With DFT (PBEsol), we obtain for Hf2Au2In (P42/mnm) a formation energy of -0.5 eV per atom.
Calculations on ZnCdAs₂O₇ (P1) with MACE-MPA-0 (machine-learned potential) yield a formation energy of -1.4 eV per atom.